* Ta2AuAg (Pmma): DFT-PBEsol density of states within about 0.2 eV of the Fermi level 0.876 states/eV per atom
* Rh4NiAl5 (P4/mmm): MS1 density of states within about 0.2 eV of the Fermi level 0.344 states/eV per atom
* PtSn (Pm-3m): AM05 density of states within about 0.2 eV of the Fermi level 0.510 states/eV per atom, mean Fermi velocity 7.673 10⁵ m/s, shear modulus (Hill average) 12.61 GPa, Young's modulus (Hill average) 36.75 GPa, energy relative to the P63/mmc structure 266.1 meV/atom, Poisson's ratio (Hill average) 0.457
* Zr5S4 (I4/m): DFT-PBEsol density of states within about 0.2 eV of the Fermi level 0.721 states/eV per atom
* NbTiMoS6 (P3m1), under biaxial strain of +1% in the (0001) plane: GFN1-xTB (tight binding) (remark: doubtful: it relaxed to a cell whose proportions differ from the given one's by over 8%) density of states within about 0.2 eV of the Fermi level 0.720 states/eV per atom, energy relative to the unstrained cell 2.000 meV/atom, mean in-plane stress, positive in tension 1.642 GPa
* L21 Co2MnGa, under biaxial strain of +3.6% in the (001) plane: AM05 density of states within about 0.2 eV of the Fermi level 0.753 states/eV per atom, mean Fermi velocity 1.664 10⁵ m/s, spin polarisation near the Fermi level 59.78 %, largest spin moment on one atom 2.675 μB, energy relative to the unstrained cell 21.94 meV/atom, mean in-plane stress, positive in tension 9.055 GPa; vs measured: unstrained Co2MnGa (L21, Fm-3m): ordered moment 3 μB (for Mn)
* TiNbMo6 (P4/mmm), +4.5% shear deformation between [110] and [001]: LDA (VWN) density of states within about 0.2 eV of the Fermi level 0.613 states/eV per atom
* Y3Cu2Au (P4/mmm): DFT-PBEsol density of states within about 0.2 eV of the Fermi level 0.578 states/eV per atom
* Mo2Ag3Co3 (Amm2): WC density of states within about 0.2 eV of the Fermi level 1.062 states/eV per atom, spin polarisation near the Fermi level -0.42 %, largest spin moment on one atom 0.566 μB
* Ta3MoCo2Cu2 (P4mm): DFT (LDA) density of states within about 0.2 eV of the Fermi level 1.079 states/eV per atom, spin polarisation near the Fermi level -2.39 %, largest spin moment on one atom 0.420 μB
* TaRu2In (Fm-3m), +6.75% shear deformation between [110] and [001]: DFT-PBEsol (remark: doubtful: the average over energy may be far from the value at the Fermi level itself, and can even change the other way) density of states within about 0.2 eV of the Fermi level 0.120 states/eV per atom
* Co3Mn2Ru2Ni (P-4m2): v2-sregTM density of states within about 0.2 eV of the Fermi level 1.077 states/eV per atom, spin polarisation near the Fermi level 36.58 %, largest spin moment on one atom 2.376 μB
* CuGePS (R3m), +4.5% shear strain between [0001] and [1-100]: DFT (LDA) density of states within about 0.2 eV of the Fermi level 0.084 states/eV per atom
* FeCo2Pb (Fm-3m): HISS density of states within about 0.2 eV of the Fermi level 0.402 states/eV per atom, spin polarisation near the Fermi level -58.67 %, largest spin moment on one atom 3.418 μB
* V4ZnC2As (P-6m2), +1.5% uniaxial strain along [11-20]: DFT (r2SCAN) density of states within about 0.2 eV of the Fermi level 0.521 states/eV per atom, energy relative to the unstrained cell 2.304 meV/atom, uniaxial stress, positive in tension 4.031 GPa
* Pt7Al (Fm-3m), under uniaxial strain of +2% in the [111] direction: DFT (r2SCAN) (remark: doubtful: the average over energy may be far from the value at the Fermi level itself, and can even change the other way) density of states within about 0.2 eV of the Fermi level 1.020 states/eV per atom
* Ni8Ag (I4/mmm): DFT (LDA) density of states within about 0.2 eV of the Fermi level 1.835 states/eV per atom, spin polarisation near the Fermi level -79.84 %, largest spin moment on one atom 0.585 μB
* TaVPt8 (Cmmm): rMS-RPBEl (remark: doubtful: the k-mesh, or the interpolation on it, may be too coarse) density of states within about 0.2 eV of the Fermi level 1.094 states/eV per atom
* Nb2NiAl3 (R-3m): hybrid DFT (HSE06) density of states within about 0.2 eV of the Fermi level 0.417 states/eV per atom, shear modulus (Hill average) 118.8 GPa, Young's modulus (Hill average) 289.2 GPa, elastic constant C11 322.2 GPa, elastic constant C12 73.33 GPa, elastic constant C13 101.8 GPa
* ZrPd5Ga (P4/mmm), uniaxial strain ∥ [001]: +2%, transverse dimensions constant: AM05 density of states within about 0.2 eV of the Fermi level 0.188 states/eV per atom
* BaYSb (I4/mmm), on the lattice of BaYBi: DFT-PBEsol density of states within about 0.2 eV of the Fermi level 1.391 states/eV per atom
* NbPt (P2/m), +3.38% shear deformation between [001] and [010]: mBEEF density of states within about 0.2 eV of the Fermi level 0.506 states/eV per atom, energy relative to the unstrained cell 5.608 meV/atom, shear stress 3.348 GPa
* PtRu8 (I4/mmm): WC density of states within about 0.2 eV of the Fermi level 1.060 states/eV per atom
* Ir8CuAg (P4/m): hybrid DFT (HSE06) density of states within about 0.2 eV of the Fermi level 0.648 states/eV per atom